FeRu3Al4 (space group P4/mmm, #123) / HSE / formation energy from the elements -0.72 eV/atom
ZrTiSi (space group I4/mmm, #139) / OFR2 / formation energy from the elements -0.77 eV/atom